DFT results

crystal & space group & case & theory & result \\
\hline
Bi3GaSe6 & Pnma & - & r2SCAN meta-GGA & net spin moment 0.00 μ_B/atom \\
monoclinic ditungsten trinitride & Cm & - & r2SCAN meta-GGA & rigidity modulus 197 GPa; modulus of elasticity 481 GPa \\
tetragonal LaCu3O6 & I41/a & - & r2SCAN meta-GGA & net spin moment 0.00 μ_B/atom \\
rhombohedral ordered CrBr1.5Cl1.5 & R32 & - & r2SCAN+U & formation energy -1.12 eV/atom \\
orthorhombic YCuS2 & Pnma & - & r2SCAN meta-GGA & net spin moment 0.00 μ_B/atom \\
hexagonal Mn3CoSb5 & P63/mmc & - & r2SCAN+rVV10 & atomic volume 22.1 Å³/atom \\
orthorhombic Pt5Cd4In8 & Amm2 & (010) face & r2SCAN meta-GGA & surface formation energy 0.67 J/m2 \\
tetragonal TaMn3Pd12 & P4/mmm & (001) face & r2SCAN meta-GGA & surface formation energy 1.64 J/m2 \\
hexagonal Fe2SbTe & P-6m2 & double counting: fixed, bands: r2scan, kelvin: 600 & r2SCAN+DMFT at 600 K with a fixed double counting & magnetic-ion contribution to the states at the poorer edge of the DMFT gap (0 if there is no gap or a wide band sets it) 0.00 %; mean long-time local moment on iron in dynamical mean-field theory 1.29 μB \\
triclinic Co3AuO6 & P-1 & - & r2SCAN+U & atomic volume 10.7 Å³/atom \\
tetragonal CuScSiS4 & I-4 & - & r2SCAN meta-GGA & rigidity modulus 14 GPa; modulus of elasticity 37 GPa \\
VSiO3 & Cmcm & - & r2SCAN+U & computed smallest direct band-gap energy Eg,dir 1.01 eV \\